ωB97M-V//r2SCAN+rVV10 run on amorphous Ta2O5 with 4.7 OH groups per square nanometer, reaction O-H* + O-AlEt2* → (O)2AlEt* + C2H6 (later ligand exchange; following O-H* + AlEt3 → O-AlEt2* + C2H6; the grafted Al is bonded to one O and one OH of the surface), 1.27 nm² surface cell (remark: r2SCAN+rVV10 missed its lab check on barriers; one patch of a glass that a learned potential made) finished: forward reaction barrier, Ea,fwd = 1.17 eV, ΔE‡_rev (adsorbed products) = 1.78 eV